Computed values

| Compound | Symmetry | Method | D(EF) [per eV per atom] |
|---|---|---|---|
| Ra4YMn3O12 | No. 166 | r2SCAN+U | 0.60 |